Simulation summary

Crystal; Symmetry; Method; Volume [Å³ per atom]
AlS4W; C2/m; DFT-HSE06; 19